When an O atom (bonded to 3 Ga; 2.68 Å from the defect) at an O vacancy (charge 0; the missing O was bonded to 3 Ga; nearest metals Ga at 1.4 Å, Ga at 1.6 Å, Ga at 2.6 Å, Ga at 3.3 Å and Ga at 3.3 Å) in amorphous Ga-Zn oxide (Ga:Zn = 5:1) is calculated with r²SCAN (remark: not checked against measurements; a learned potential made the glass; includes a lasting rearrangement of the glass; with the core hole its sign may differ), the initial-state ΔBE(O 1s) vs. the O mean in the defect-free film is 0.07 eV and the initial-state ΔBE(O 1s) vs. the same atom without the defect is 0.08 eV.

When the gas-phase reaction WF6 + SiH3NHSiH3 → W(N(SiH3)2)F5 + HF (second reactant: a molecular model of an imide bridge; surface modeled: silicon nitride) is calculated with ωB97X-D3(BJ), the entropy change of the reaction at 298 K and 1 bar is -15.3 J/(mol K).

We ran binary-encounter-Bethe (BEB) theory on Hartree-Fock orbitals with an ωB97M-V threshold on gaseous InBr3(CO) (name: tribromo(carbonyl)indium) (remark: not checked against measurements) and found that its Maxwellian-averaged ionization rate coefficient at an electron temperature of 2 eV is 4.1e-16 m³/s and its Maxwellian-averaged ionization rate coefficient at an electron temperature of 3 eV is 3.7e-15 m³/s.

We ran HISS on a vacant In site near the interface of HfO<sub>2</sub> with In-terminated InAs(001) (3.5 Å into the InAs from interface 2, the lower cation-terminated (001) face of InAs against HfO2, at a site bonded to 4 As) (remark: one site in one model; a metastable level in HSE06; not converged with the cell's size; the same calculation in HSE06 missed its lab check) and found that its (0/-1) charge transition level above the VBM of InAs is 0.41 eV.